| Crystal | Space group | Method | Remark | Energy of mixing from PtN2 and PtP2 in the Pa-3 structure [meV/atom] |
|---|---|---|---|---|
| NPPt | P2$_{1}$3 | HSE06 | doubtful | -120.7 |
| N$_{5}$P$_{3}$Pt$_{4}$ | R3 | rSCAN | doubtful: it includes the strain energy of another functional's geometry | -15.75 |